Computed values

Q: What does evGW0@r²SCAN give for orthorhombic KTlCdSiS4 (I222, No. 23)?
A: The calculated band gap is 4.38 eV.

Task: estimate the HSE06 result for a sheet of In4Se3S.
Answer: calculated band gap 2.33 eV

Q: What does PBEsol give for the (1 0 0) surface plane of tetragonal NaCd2InS4 (I-42m, No. 121) (film thickness 15.1 Å)?
A: The calculated band gap is 1.22 eV.

Experiment gives BAs (cubic, F-43m) a band gap of 1.81 eV.
Task: estimate the HSE06 result for wurtzite BAs (P63mc).
Answer: calculated band gap 1.79 eV

Q: What does HSE03 give for a free-standing 2D crystal of monoclinic HfZrS2Se2 (C2/m, No. 12) (1 layer thick)?
A: The calculated band gap is 1.34 eV.

Task: estimate the HSE06 result for the (1 0 0) surface plane of tetragonal rubidium calcium chloride (P4/mbm, No. 127) (film thickness 11.0 Å).
Answer: calculated band gap 6.10 eV

Q: What does GW (G0W0@PBEsol) give for the (0 1 0) surface plane of orthorhombic Y2Se2Te (Immm, No. 71) (film thickness 8.4 Å)?
A: The calculated band gap is 3.03 eV.

Task: estimate the MS1 result for cubic ordered Ta0.75Nb0.25Co3 (Im-3m, No. 229).
Answer: calculated band gap 0.00 eV

Task: estimate the rVV10 result for a free-standing 2D crystal of monoclinic TeAsI (P21/m, No. 11) (3 layers thick).
Answer: calculated band gap 0.97 eV

Task: estimate the HSEsol+SOC result for tetragonal Sc2HfCu (P4/mmm, No. 123).
Answer: calculated band gap 0.00 eV

Q: What does HSE06 give for tetragonal Co4Pt5Zn (P4/mmm, No. 123)?
A: The calculated band gap is 0.00 eV.

Task: estimate the HISS result for the (10-11) surface of D019 Ti3Sn (P63/mmc) (3.4 Å film).
Answer: calculated band gap 0.00 eV